DFT results

Within r²SCAN, cubic perovskite NbKO₃ is found to have a distance between the nearest niobium and oxygen atoms of 2.00 Å and a distance between the nearest potassium and oxygen atoms of 2.83 Å.